Simulation summary

amorphous ternary oxide containing gallium and zinc in a mole ratio of 2 to 1, Ga atom (with a share of the trapped electrons; neighbours O at 1.86, 1.91, 2.05 and 2.08 Å; nearest metal Zn at 2.35 Å; 1.82 Å from the defect) at an O vacancy (charge 0; the missing O was bonded to 1 Ga and 2 Zn; nearest metals Zn at 1.3 Å, Ga at 1.8 Å, Zn at 2.8 Å, Ga at 3.0 Å and Zn at 3.1 Å)
functional: HSE06 on r2SCAN geometries
remark: such values missed their lab check; a learned potential made the glass; includes a lasting rearrangement of the glass; the sign means little, as η is near 1
⁷¹Ga quadrupole coupling C_Q (eQV_zz/h): -16.2 MHz
asymmetry parameter η of the electric field gradient tensor: 0.92

glassy AlOF, reaction Al* + F* + SiBr4(g) → AlBr* + SiFBr3(g) at a top Al atom (originally bonded to 4 F and 2 O), surface: rebuilt, cell area: 1.39 nm²
functional: HSE06-D3(BJ)//r2SCAN+rVV10
remark: not checked against measurements; one site of one small amorphous model
energy of reaction for ligand uptake: -0.36 eV

TiN(111), with a full layer of NH in the places of the next N, band of the bend of NH bonded to three Ti (the 2nd highest in wavenumber of 3 such; 10 modes per cell), 0.9 nm² cell
functional: rev-vdW-DF2
remark: not checked against measurements; an idealized termination; less sure, as it couples to atoms that were held
IR intensity per cell with the field normal to the surface: 0.0 km/mol

CF3COOH precursor or reactant on an unpassivated α-MoO3(010) surface, not dissociated, surface concentration 0.77E14 cm-2
functional: r2SCAN+rVV10
total Bader charge summed over the adsorbate atoms, net of nuclear charge: 0.00 e
VL shift upon adsorption: 0.00 eV

amorphous InGaZnO4, O atom (bonded to 1 In, 2 Ga and 2 Zn; 3.25 Å from the defect) at interstitial H (charge +1; as a hydroxyl; nearest metals Zn at 2.3 Å, In at 2.5 Å, Zn at 2.6 Å, Ga at 2.6 Å and Zn at 2.8 Å)
functional: LAK on r2SCAN geometries
remark: such values missed their lab check; a learned potential made the glass
¹⁷O C_Q: 2.20 MHz

one Br atom filling a single Si vacancy 0.6 Å beneath the Co/Si-terminated (100) facet of CoSi, Br shifts off the site during geometry optimization
functional: r2SCAN+rVV10 on rescaled rev-vdW-DF2 geometries
remark: the same calculation in rev-vdW-DF2 missed its lab check on pure metals; the slab may have a lower magnetic state
E_seg (vs. equivalent site 4.4 Å deep, negative when this site is preferred): -4.90 eV

bare rutile-phase TiO2 (110) substrate, surface Ti atom (bonded to 5 O, and to O of the adsorbate; 1.2 Å below the adsorbate-free surface's top heavy atom) beside the adsorbed product of the step MoO2Cl2 → MoO2Cl* + Cl*, surface coverage 0.87 nm⁻²
functional: PBEsol ΔSCF on r2SCAN+rVV10 geometries
remark: its lab check passed, but had no case like this; the product may have lower forms; less sure for a transition metal in a compound
titanium 2p3/2 core-electron binding energy shift (ΔCEBE) from the same level in the substrate: 0.23 eV

the reaction CH4* → CH3* + H* on Si-terminated ZrSi2(021) (axes c < a < b)
functional: harmonic transition-state theory on RPBE//rev-vdW-DF2
200 °C forward rate constant, log10(k/s⁻¹): -5.0
300 °C forward rate constant, log10(k/s⁻¹): -2.5
400 °C forward rate constant, log10(k/s⁻¹): -0.7
log₁₀(k_−1/s⁻¹), reverse step, per site with θ = 1 for each reacting adsorbate, T = 300 °C: -3.5
reactive sticking coefficient at 300 °C (log10): -15.4

bixbyite In2O3 (space group Ia-3), C on O's site next to Ga on In's site, charge +2, on the In site with 6 O at 2.13 to 2.23 Å, atom: O with 1 C at 1.28 Å and 2 In at 2.26 to 2.40 Å, 1.3 Å from the defect
functional: PBEsol ΔSCF on r2SCAN geometries
remark: such values missed their lab check; less sure, as charge may have moved towards the hole
O 1s core-level shift relative to the perfect crystal: 3.03 eV

gas-phase dissociative ionization e⁻ + Ge(OMe) → Ge + OCH3⁺ (rearranged) + 2 e⁻
functional: PBE0-D3(BJ)//ωB97X-D3(BJ)
remark: not checked against measurements; an atom's spin-orbit lowering may be too small
Eth (thermochemical, 0 K): 10.91 eV

orthorhombic TiSi (titanium monosilicide) (space group Pnma), freestanding 1.25 nm (001) film, 20 atomic planes, Si/Ti termination top and bottom, bulk-truncated distance to the next Si/Ti layer 1.13 Å, 300 K, I ∥ [100]
functional: PBEsol on rescaled r2SCAN geometries
remark: not checked against measurements
Sharvin conductance per unit width: 4.04 G₀/nm
specific ballistic conductance Gb/A: 0.252 ×10¹⁵ S/m²
Sharvin conductance per unit area relative to the bulk value: 0.993
electrical conductivity normalized to the bulk value for the same constant relaxation time: 0.415

w-aluminum nitride, diffusion of interstitial cobalt, path: the lowest for long-range travel within one plane, charge +1
functional: PBEsol
remark: the supercell may bias an open shell's anisotropy; not checked against measurements
strain derivative of the migration barrier for biaxial strain in the (001) plane (tensile positive): -10 meV/%
minimum strain derivative of the migration barrier over orientations, uniaxial stress along [100] (tensile strain positive): -16 meV/%
maximum strain derivative of the migration barrier over orientations, uniaxial stress along [100] (tensile strain positive): 21 meV/%

gas-phase reaction V(OiPr)4 + NH3 → V(NH2)(OiPr)3 + iPrOH
functional: ωB97M-V//PBE0-D3(BJ)
remark: not checked against measurements
reaction enthalpy ΔHr at T = 298 K: 52.4 kJ/mol
ΔG_rxn at 298 K and 1 bar: 41 kJ/mol
ΔG_rxn at 500 K and 1 bar: 30 kJ/mol
ΔG_rxn at 700 K and 1 bar: 19 kJ/mol

non-centrosymmetric orthorhombic HfO2 (Pca2_1) with a cation-site Y fraction of 12.5%, a compensating O-site vacancy fraction of 3.12% and dopant clustering on adjacent sites, unstressed Hf28Y4O62 supercell, single-domain, long axis labelled 1, positive 3 along the polarization relative to the fluorite parent phase
functional: LDA
remark: not checked against measurements
piezoelectric stress coefficient e31: -0.04 C/m2
piezoelectric stress coefficient e32: -0.81 C/m2
piezoelectric stress coefficient e15: 0.30 C/m2
piezoelectric stress coefficient e24: 0.81 C/m2

silicon-I, V_Si-mediated Ga_Si diffusion, path: the lowest for long-range travel, charge -1
functional: r²SCAN
remark: this method missed its lab check
lowest eigenvalue of the saddle-point elastic dipole tensor relative to the orientation-averaged ground state (positive for lattice expansion): -20.1 eV
ΔP2 (ΔP1 ≤ ΔP2 ≤ ΔP3), principal values of the saddle-point elastic dipole minus the orientation-averaged ground-state dipole, positive = expansive: -3.7 eV
largest principal value of the saddle-point elastic dipole tensor relative to the orientationally averaged ground-state dipole tensor (positive for lattice expansion): -1.8 eV

Si-Ge bond oxidation by H2O2 + HF in water (SiGe, cluster model SiH2(GeH3)-GeH3), concerted oxidation pathway, 3 extra explicit waters, 1 mol L⁻¹ pre-associated etchant
functional: ωB97M-V/SMD//B3LYP-D4
remark: this method missed its lab check; ωB97M-V's barriers for Ge and SiGe are far above those from measured etch rates
gas-phase electronic component of the free-energy barrier at 25 °C: 106.7 kJ/mol
solvation contribution to the Gibbs free energy of activation (implicit solvent, 25 °C): -13.3 kJ/mol
ΔZPE‡ at 25 °C: -8.8 kJ/mol
thermal correction to ΔH‡ at 25 °C (ZPE not included): 2.1 kJ/mol
entropic contribution (−TΔS‡) to the Gibbs free energy of activation at 25 °C: 46.5 kJ/mol

amorphous SiO2 with 4.1 OH/nm², reaction OH* + PhCOOH → C7H5O2* + H2O (PhCOOH = benzoic acid), lateral cell area 1.45 nm², under 10 Pa of gas
functional: transition-state theory on HSE06-D3(BJ)//r2SCAN+rVV10
remark: r2SCAN+rVV10 missed its lab check on sticking probabilities; an unconfirmed saddle; one patch of a glass that a learned potential made; the slab has a lower form; with estimated vibrations
log10 of the site-normalised net rate (s⁻¹) at 150 °C, parallel reactions not considered: -0.6
log10 of the site-normalised net rate (s⁻¹) at 250 °C, parallel reactions not considered: 1.2
log10 of the site-normalised net rate (s⁻¹) at 350 °C, parallel reactions not considered: 1.0
log10 of the site-normalised net rate (s⁻¹) at 450 °C, parallel reactions not considered: 0.8

reaction RuCl2(CO)3(g) → Ru(s) + Cl2(g) + 3 CO(g)
functional: RPBE//rev-vdW-DF2
remark: this method missed its lab check, putting depositions too far uphill
ΔE_rxn (electronic): 3.87 eV
ΔrG at 200 °C, pi = 1 bar for every gas: 1.76 eV
ΔrG at 300 °C, pi = 1 bar for every gas: 1.36 eV
ΔrG at 400 °C, pi = 1 bar for every gas: 0.97 eV

Mo(110) covered with two pseudomorphic monolayers of W
functional: PBEsol
remark: the added element's arrangement is assumed
electron work function: 4.92 eV

gas-phase dissociative electron attachment e⁻ + AsH(NMe2) → As(NMe2)⁻ + H
functional: r2SCAN-D4//ωB97X-D3(BJ)
remark: not checked against measurements
Eth (thermochemical, 0 K): 2.10 eV

interstitial H in a non-crystalline In-Ga-Zn mixed oxide (In:Ga:Zn = 2:1:3 by moles of metal), +1 charge state, OH with O bonded to Zn (2.05 Å) and In×2 (2.20/2.50 Å), d(H···O) = 2.22 Å to the next O
functional: r²SCAN
remark: a learned potential made the glass; this method's wavenumbers just missed their lab check
harmonic ν(O-H): 3668 cm-1
O-H bond length: 0.970 Å
Bader charge of the hydrogen atom: 0.57 e

4H-silicon carbide, P_Si-H_i pair, 4H polytype, charge +1, spin 1/2, on the hexagonal site of Si, about C3v symmetry, nucleus: Si with 4 C at 1.87 to 1.92 Å, 3.15 Å from the atom with the most spin, mean of 6 alike
functional: PBEsol on HSE06 geometries
remark: this charge is never the stable one
Voronoi spin population of the atom: 0.012 electrons

antipolar Pbca phase of HfO2 with 9.38% Ce substitution on the cation sublattice, zero stress, one Hf29Ce3O64 special quasirandom structure (SQS)
functional: r2SCAN+rVV10
cell volume normalised by the number of cation sites: 33.64 Å3

the aqueous cleavage of the Sn-O bond of Sn(OH)3-OSn(OH)2CH3 (a cluster model of a tin-oxo resist) by OH⁻, 3 further explicit waters, etchant at 1 mol/L, hydrolysis
functional: r2SCAN-D4/SMD//B3LYP-D4
remark: this method missed its lab check; includes the metal's uptake of water; the metal may hold too few waters; forms with a further bridge, which can be much lower, were left out
Gibbs free energy of the reactant complex relative to the separated reactants at 25 °C: -85.9 kJ/mol
ΔG(separated reactants → TS) at 25 °C for Sn–O rupture: -59.2 kJ/mol
Gibbs free energy change from the separated reactants to the product complex at 25 °C: -70.5 kJ/mol